Calculated properties

Q: What does PBEsol give for titanium tungsten oxide (TiWO4) (C2/m, monoclinic)?
A: The density is 7.71 g/cm³ and the states at Fermi level is 0.39 per eV per atom.

Q: What does r2SCAN give for Zn4B6O13 (I-43m, cubic)?
A: The density is 4.27 g/cm³, the energy above competing phases is -39 meV/atom and the cohesive energy is 5.78 eV/atom.

Task: estimate the r2SCAN result for lithium antimonide (LiSb) (P4/mmm, tetragonal).
Answer: density 4.95 g/cm³, energy above competing phases 47 meV/atom, cohesive energy 2.51 eV/atom and states at Fermi level 0.27 per eV per atom

Q: What does r2SCAN give for titanium nickel hydride (Ti4NiH5) (Cmc21, orthorhombic)?
A: The density is 4.69 g/cm³, the energy above competing phases is 41 meV/atom, the cohesive energy is 3.96 eV/atom and the states at Fermi level is 0.45 per eV per atom.

Task: estimate the r2SCAN+rVV10 result for cesium indium gallium bromide (Cs2InGaBr6) (Fm-3m, cubic).
Answer: density 4.50 g/cm³, energy above competing phases 70 meV/atom and cohesive energy 2.97 eV/atom

Task: estimate the BEEF-vdW result for ThGaSbO6 (P312, trigonal).
Answer: density 7.13 g/cm³

Q: What does r2SCAN give for magnesium niobium oxide (MgNb2O4) (Imm2, orthorhombic)?
A: The density is 5.85 g/cm³, the energy above competing phases is 10 meV/atom and the cohesive energy is 6.45 eV/atom.

Q: What does r2SCAN+rVV10 give for Rb2SiP2 (Ibam, orthorhombic)?
A: The density is 2.97 g/cm³, the energy above competing phases is -106 meV/atom and the cohesive energy is 3.32 eV/atom.